AgInSiSe$_4$ (I$\bar{4}$, tetragonal)
functional: r²SCAN+rVV10
density: 5.30 g/cm³
energy above competing phases: -3 meV/atom
cohesive energy: 3.58 eV/atom